DFT results

r2SCAN run on CaNi2Al (space group Fm-3m), (111) slab, spin polarization neglected finished: surface energy = 0.68 J m⁻²